Computed values

## In1 Mg1 Pt2 (P4/mmm, #123)
OFR2 results
remark: doubtful
average Fermi velocity: 9.359 10⁵ m/s

## La1 Ti2 Zn1 (P4/mmm, #123), lattice fixed to that of LaSc2Zn
r2SCAN meta-GGA results
average Fermi velocity: 1.802 10⁵ m/s
polarization-averaged intraband plasma energy: 2.642 eV
intraband plasma frequency ωp (E ∥ ab): 2.554 eV
unscreened plasma frequency along c: 2.809 eV
orientationally averaged ρλ figure of merit: 17.32 10⁻¹⁶ Ω m²
ρ0λ within the basal plane: 18.38 10⁻¹⁶ Ω m²

## Heusler HfAu2In
AM05 results
remark: doubtful
average Fermi velocity: 7.977 10⁵ m/s

## TaHfMoRh (P4mm)
optB88-vdW results
remark: doubtful
average Fermi velocity: 3.231 10⁵ m/s

## Cu1 La2 Sc1 (P4mm, #99)
GGA-PBEsol results
average Fermi velocity: 2.745 10⁵ m/s
polarization-averaged intraband plasma energy: 4.027 eV
intraband plasma frequency ωp (E ∥ ab): 4.319 eV
unscreened plasma frequency along c: 3.368 eV
orientationally averaged ρλ figure of merit: 10.79 10⁻¹⁶ Ω m²
ρ0λ within the basal plane: 9.613 10⁻¹⁶ Ω m²

## Cu1 Se1 (Pmmn, #59), lattice fixed to that of CuTe
r2SCAN+D3(BJ) results
remark: doubtful
average Fermi velocity: 4.214 10⁵ m/s

## Fe1 Mo1 V2 (Fm-3m, #225)
DFT-LDA results
remark: doubtful
average Fermi velocity: 2.433 10⁵ m/s

## Mo1 Nb2 Zn1 (P4/mmm, #123)
r2SCAN+rVV10 results
remark: doubtful
average Fermi velocity: 4.131 10⁵ m/s

## Cu1 Ni1 Sr2 (R3m, #160)
r2SCAN meta-GGA results
remark: doubtful
average Fermi velocity: 4.022 10⁵ m/s
unscreened plasma frequency along c: 3.783 eV
ρλ along the c-axis: 20.34 10⁻¹⁶ Ω m²

## Pt1 Ti2 W1 (Fm-3m, #225)
r2SCAN+rVV10 results
average Fermi velocity: 3.580 10⁵ m/s

## MgCd (P4/mmm)
r2SCAN meta-GGA results
remark: doubtful
average Fermi velocity: 12.91 10⁵ m/s

## GaAs (P63/mmc)
vdW-DF3-opt1 results
remark: doubtful
average Fermi velocity: 8.322 10⁵ m/s

## Pd2 Ta1 (Immm, #71), ε_biax = +2.4% in the (001) plane
MS2 results
average Fermi velocity: 4.904 10⁵ m/s

## Au1 Ca2 (I4/mmm, #139), lattice fixed to that of Ca2Rh
HISS results
average Fermi velocity: 5.948 10⁵ m/s

## Ga1 In3 (Pm-3m, #221)
GGA-PBEsol results
remark: doubtful
average Fermi velocity: 11.20 10⁵ m/s

## CV2 (P-3m1), -2.4% uniaxial strain along [11-20]
GGA-PBEsol results
remark: doubtful
average Fermi velocity: 2.189 10⁵ m/s

## beta″-MgAl3, lattice fixed to that of MgGa3
PBEsol+SOC results
remark: doubtful
average Fermi velocity: 12.72 10⁵ m/s

## Pt1 Te3 (P4/mmm, #123)
MS-PBEl results
remark: doubtful
average Fermi velocity: 10.08 10⁵ m/s

## Ba3Sr (Cmmm)
HISS results
remark: doubtful
average Fermi velocity: 2.760 10⁵ m/s

## Ag1 Sn2 (Fm-3m, #225), ε_biax = -1.6% in the (111) plane
MS-B86bl results
remark: doubtful
average Fermi velocity: 10.59 10⁵ m/s
elastic strain energy: 0.222 meV atom⁻¹

## Pt1 Ru1 Sc2 (P4/mmm, #123)
DFT-LDA results
remark: doubtful
average Fermi velocity: 4.990 10⁵ m/s

## Au1 Sb1 Sn1 (F-43m, #216)
GGA-PBEsol results
average Fermi velocity: 6.977 10⁵ m/s
G_VRH: 11.65 GPa
VRH Young's modulus: 33.31 GPa
elastic modulus C11: 112.4 GPa
elastic modulus C12: 62.77 GPa
elastic modulus C44: 6.63 GPa

## Mg1 P1 (P-6m2, #187)
GGA-PBEsol results
remark: doubtful
average Fermi velocity: 6.385 10⁵ m/s

## In1 Zn2 (C2/m, #12)
r2SCAN meta-GGA results
remark: doubtful
average Fermi velocity: 15.49 10⁵ m/s

## Ga1 Sn1 (C2/m, #12)
GGA-PBEsol results
remark: doubtful
average Fermi velocity: 13.02 10⁵ m/s

## Ba1 Pt3 (R-3m, #166)
HSE06 hybrid DFT results
remark: doubtful
average Fermi velocity: 8.043 10⁵ m/s

## Cr1 Ga1 Ru2 (Fm-3m, #225)
r2SCAN meta-GGA results
average Fermi velocity: 1.909 10⁵ m/s

## alpha-NiS
r2SCAN meta-GGA results
remark: doubtful
average Fermi velocity: 3.399 10⁵ m/s

## hexagonal close-packed Al
GW (G₀W₀@PBEsol) results
average Fermi velocity: 14.71 10⁵ m/s

## Ti2SiGe (P2/m)
GGA-PBEsol results
remark: doubtful
average Fermi velocity: 3.569 10⁵ m/s

## Ag1 Cu1 (P4/nmm, #129)
DFT-LDA results
remark: doubtful
average Fermi velocity: 11.37 10⁵ m/s

## In1 Pd1 (P63/mmc, #194)
MS2 results
remark: doubtful
average Fermi velocity: 8.765 10⁵ m/s